Calculated properties

MoO2Cl2 (Pmc2_1), nanosheet, 1L nanosheet / r2SCAN+rVV10 / theoretical bandgap: 2.51 eV
Mg4Pd2GaAl (P-6m2), (11-20)-oriented surface, film thickness 8.8 Å / DFT (PBEsol) / surface energy σ: 1.20 J/m^2
Ta5Mo (C2/m), (100)-oriented surface, film thickness 4.9 Å / HSE12 (remark: doubtful) / workfunction: 3.66 eV
Zr3AgZn2 (P4/mmm), Nb-on-Zr substitution (13-fold site), substituted fraction x = 1/12 / MS-PBEl / average DOS within approximately ±0.4 eV of the Fermi level: 0.871 states/eV per atom